Q: What does r2SCAN give for RbClO2 in Cmcm?
A: The average volume per atom is 20.0 Å³ per atom.

Q: What does r2SCAN+rVV10 give for Ba5Sb9 in Fdd2?
A: The average volume per atom is 37.6 Å³ per atom.

Task: estimate the r2SCAN result for RbAg2(CO3)2 in P-1.
Answer: average volume per atom 15.6 Å³ per atom

Task: estimate the r2SCAN+rVV10 result for La4GeAsI2 in P2/m.
Answer: average volume per atom 32.6 Å³ per atom

Task: estimate the r2SCAN+rVV10 result for Ba2YPuS6 in P2_1/c.
Answer: average volume per atom 27.0 Å³ per atom

Task: estimate the r2SCAN result for Sr2CaUN4 in P2/m.
Answer: average volume per atom 16.3 Å³ per atom

Task: estimate the r2SCAN result for Mg2InAlF8 in C2/m.
Answer: average volume per atom 13.6 Å³ per atom

Task: estimate the r2SCAN result for Co2NiGaN in P4/mmm.
Answer: average volume per atom 10.4 Å³ per atom